Crystal	Symmetry	Theory	Result
Lu5ScGa10O24	I4_122	DFT (r2SCAN)	Eb (hydrogenic donor) 28.53 meV; aB* of a hydrogen-like donor 17.3 Å; static dielectric constant for point-charge screening 14.5
Mg2Zn5Ge4TeO18	P3	DFT-PBEsol	Eb (hydrogenic donor) 21.67 meV; aB* of a hydrogen-like donor 23.7 Å; static dielectric constant for point-charge screening 14.0
Mg4ZnO5	I4/m	DFT (r2SCAN)	Eb (hydrogenic donor) 46.92 meV; aB* of a hydrogen-like donor 12.9 Å; static dielectric constant for point-charge screening 11.7
K4Na5Lu9O18	P31m	DFT (r2SCAN)	Eb (hydrogenic donor) 43.26 meV; aB* of a hydrogen-like donor 12.0 Å; static dielectric constant for point-charge screening 13.8
ScGa6AlO12	R3	DFT (r2SCAN)	Eb (hydrogenic donor) 24.41 meV; aB* of a hydrogen-like donor 20.0 Å; static dielectric constant for point-charge screening 14.7
α-zinc borate phosphate	-	DFT-PBEsol	Eb (hydrogenic donor) 83.49 meV; aB* of a hydrogen-like donor 8.7 Å; static dielectric constant for point-charge screening 10.3
hexagonal YGaO3	P63cm	DFT (r2SCAN)	Eb (hydrogenic donor) 47.14 meV; aB* of a hydrogen-like donor 12.2 Å; static dielectric constant for point-charge screening 12.3
Ruddlesden-Popper dibarium stannate	-	DFT (r2SCAN)	Eb (hydrogenic donor) 26.26 meV; aB* of a hydrogen-like donor 15.9 Å; static dielectric constant for point-charge screening 17.1
PbGe(BO3)2	R-3	DFT (r2SCAN)	Eb (hydrogenic donor) 55.35 meV; aB* of a hydrogen-like donor 8.6 Å; static dielectric constant for point-charge screening 15.6
Zr5Sn13O36	P-1	DFT (r2SCAN)	Eb (hydrogenic donor) 26.25 meV; aB* of a hydrogen-like donor 18.0 Å
trizinc bis(orthophosphate) (Zn3(PO4)2)	P-1	DFT-PBEsol	Eb (hydrogenic donor) 88.78 meV; aB* of a hydrogen-like donor 8.8 Å; static dielectric constant for point-charge screening 9.5
calcite-type gallium orthoborate	-	DFT (r2SCAN)	Eb (hydrogenic donor) 125.06 meV; aB* of a hydrogen-like donor 5.9 Å; static dielectric constant for point-charge screening 9.9